First-principles data

Calculations on tetragonal Th2AsP2 (P4/nmm, No. 129) with rev-vdW-DF2 yield a theoretical density of 8.34 g/cm^3, an energy above the convex hull of competing phases of 57 meV atom⁻¹ and a Fermi-level density of states of 0.48 per eV per atom.

Calculations on rhombohedral ZnBe2N2 (R3m, No. 160) with an optimally tuned hybrid (PBE-based, with a spin-orbit correction) yield a calculated energy difference ΔE_g between the smallest direct and fundamental band gaps using the optimally tuned (OT) hybrid of 0.27 eV.